1. otherwise H-covered 4H-SiC(000-1), reaction SiH2Cl* + H* → SiH2* + HCl(g) (elimination from an adsorbed fragment; the group's Cl leaves with the other site's H, and its Si atom bonds to that site) at two neighbouring top atoms (C-SiH2Cl and C-H), 0.98 nm² cell: r2SCAN+rVV10 length of the new Si-C bond in the product 1.95 Å